[DFT-PBEsol] Y5FeRh4H30 (R-3m): energy of formation = -0.4 eV per atom
[DFT (r2SCAN)] Ca2Ge2O6(O2) (R3): energy of formation = -2.0 eV per atom
[DFT (r2SCAN)] Y₂Mg₄C₃Se (No. 11): energy of formation = -0.5 eV per atom
[DFT (r2SCAN)] Ti₃B₂ (No. 127): energy of formation = -0.6 eV per atom
[DFT-PBEsol] RbLuGeTeO₇ (No. 46): energy of formation = -1.9 eV per atom
[DFT (r2SCAN)] MoFe₂Ru₃ (No. 166): energy of formation = 0.1 eV per atom
[DFT (r2SCAN)] Sc3WN5 (C2/c): energy of formation = -1.5 eV per atom
[r²SCAN+U] InCrO3 (R3c): energy of formation = -2.1 eV per atom
[r²SCAN+rVV10] CoGaSb₂ (No. 1): energy of formation = -0.1 eV per atom
[r²SCAN+rVV10] CaPb₂ (No. 166): energy of formation = -0.4 eV per atom
[DFT (r2SCAN)] Ge₃MoN₄ (No. 164): energy of formation = -0.2 eV per atom
[DFT (r2SCAN)] Ag₂ScRuO₅ (No. 2): energy of formation = -1.5 eV per atom
[hybrid DFT (HSE06)] TcAs4 (P-1): energy of formation = -0.2 eV per atom
[DFT (r2SCAN)] RuCu (No. 51): energy of formation = 0.3 eV per atom
[DFT (r2SCAN)] Li₂Hf₂NbN₅ (No. 2), no spin: energy of formation = -1.5 eV per atom
[r²SCAN+rVV10] ScGe3As5 (P3m1): energy of formation = -0.3 eV per atom
[DFT (r2SCAN)] RbBH₄ (No. 137): energy of formation = -0.5 eV per atom [experiment: RbBH4 (Fm-3m): formation enthalpy -246 kJ/mol (298 K)]
[r²SCAN+rVV10] Mg₄SnO₅ (No. 12): energy of formation = -2.6 eV per atom
[DFT (r2SCAN)] Ti₆Fe₇Zn₅ (No. 166), no spin: energy of formation = 0.0 eV per atom
[DFT (r2SCAN)] CsCl-type HfN (Pm-3m): energy of formation = -0.9 eV per atom [experiment: HfN (cubic, Fm-3m): formation enthalpy -373.6 kJ/mol (298 K)]
[r²SCAN+rVV10] OsSb₂O₇ (No. 14): energy of formation = -1.4 eV per atom
[DFT (r2SCAN)] Sr₃Nb₂As₄ (No. 115): energy of formation = -0.9 eV per atom
[DFT (r2SCAN)] Cs₂Au₂Sn (No. 122): energy of formation = -0.4 eV per atom
[DFT (r2SCAN)] NaTi(CN₂)₂ (No. 166): energy of formation = -0.6 eV per atom
[r²SCAN+rVV10] RuSiO5 (P2): energy of formation = -1.8 eV per atom
[HSE06+D3] Sb2SiSe5 (P-1): energy of formation = -0.3 eV per atom
[DFT (r2SCAN)] Li₄C₃ (No. 12): energy of formation = -0.1 eV per atom
[DFT (r2SCAN)] ScAlSiO₅ (No. 33): energy of formation = -3.3 eV per atom
[DFT (r2SCAN)] Sr3O2(SO4) (I41/amd): energy of formation = -2.4 eV per atom
[r²SCAN+U+rVV10] MnBr₂ (No. 164): energy of formation = -1.2 eV per atom [experiment: MnBr2 (C6, P-3m1): formation enthalpy -385.8 kJ/mol (298.15 K)]
[DFT (r2SCAN)] ZnGa2SiN4 (Cmc21): energy of formation = -0.8 eV per atom
[r²SCAN+rVV10] Zr₂CO₂ (No. 12): energy of formation = -2.5 eV per atom